DFT results

## samarium pyrogermanate (411) surface (Fd-3m, cubic)
r²SCAN results
E_vac − EF: 5.8 eV

## tungsten disilicide (13-1) surface (C2/c, monoclinic)
r²SCAN results
E_vac − EF: 4.8 eV
experimental value: WSi2 (I4/mmm): work function 4.62 eV

## La4N2Ni (023) surface (Cmcm, orthorhombic)
r²SCAN results
E_vac − EF: 2.6 eV

## Ru2Y (10-10) surface (P6_3/mmc, hexagonal)
r²SCAN results
E_vac − EF: 3.1 eV

## Ni3Al2Si3 (Pmmn), (115) surface, no spin
r²SCAN results
E_vac − EF: 4.9 eV

## Cr3GaW2 (10-13) surface (P-3m1, trigonal)
r²SCAN results
E_vac − EF: 4.3 eV

## Be2Ni5Ta (100) surface (P4/nmm, tetragonal), nonmagnetic calculation
r²SCAN results
E_vac − EF: 4.8 eV

## Pb3Pd5 (100) surface (C2/c, monoclinic)
r²SCAN results
E_vac − EF: 4.2 eV

## InSb2Se6 (0001) surface (P-31m, trigonal)
r2SCAN+rVV10 results
E_vac − EF: 5.5 eV

## IrZr (001) surface (Pnma, orthorhombic)
r²SCAN results
E_vac − EF: 4.0 eV

## Ca2Pb3Sr3 (11-22) surface (P6_3/mcm, hexagonal)
r²SCAN results
E_vac − EF: 3.0 eV

## Zr2CuSi2PSe (P4/nmm), (001) surface
r2SCAN+rVV10 results
E_vac − EF: 4.9 eV

## Al4K2Si4Sr (001) surface (I4/mmm, tetragonal)
r²SCAN results
E_vac − EF: 1.6 eV

## AlGaMo (111) surface (Cmcm, orthorhombic)
r²SCAN results
E_vac − EF: 4.5 eV

## Co3GaSc2 (11-22) surface (P6_3/mmc, hexagonal)
r²SCAN results
E_vac − EF: 3.9 eV

## SbTeZn (301) surface (Pnma, orthorhombic)
r²SCAN results
E_vac − EF: 4.9 eV

## GaHf6N3 (20-1) surface (P2_1/m, monoclinic)
r²SCAN results
E_vac − EF: 4.2 eV

## Ni4Si2Zr (201) surface (P4_2/mnm, tetragonal), nonmagnetic calculation
r²SCAN results
E_vac − EF: 4.5 eV

## NiPtSi2 (Pmn21), (120) surface, no spin
r²SCAN results
E_vac − EF: 5.2 eV

## delta-Ni2Al3 (P-3m1), (01-11) surface, no spin
r²SCAN results
E_vac − EF: 4.4 eV

## LaO4Y2 (130) surface (Cmcm, orthorhombic)
r²SCAN results
E_vac − EF: 2.6 eV

## MoGa2 (P6222), (11-21) surface
r²SCAN results
E_vac − EF: 4.5 eV

## perovskite NdNiO3 (121) surface (Pnma, orthorhombic)
r²SCAN results
E_vac − EF: 5.8 eV

## Al6Ni3Ru2 (01-14) surface (P-3m1, trigonal), nonmagnetic calculation
r²SCAN results
E_vac − EF: 4.8 eV

## AuMo2Ti (001) surface (P4_2/mmc, tetragonal)
r²SCAN results
E_vac − EF: 4.1 eV

## LuP3Sc2 (01-12) surface (P-3m1, trigonal)
r²SCAN results
E_vac − EF: 4.3 eV

## W2NiOsB2 (Pmn21), (120) surface, no spin
r²SCAN results
E_vac − EF: 5.0 eV

## Ru4SiSnTi2 (112) surface (P4/mmm, tetragonal)
r²SCAN results
E_vac − EF: 4.4 eV

## C4Hf5Ta (11-2) surface (C2/m, monoclinic)
r²SCAN results
E_vac − EF: 3.6 eV

## Sc3Ag2Zn2 (I4/mmm), (112) surface
r²SCAN results
E_vac − EF: 3.6 eV

## GaGe3Ti2 (001) surface (Pmma, orthorhombic)
r²SCAN results
E_vac − EF: 4.2 eV

## CoNi4Sc2Sn5Zr3 (10-1) surface (C2, monoclinic)
r²SCAN results
E_vac − EF: 3.8 eV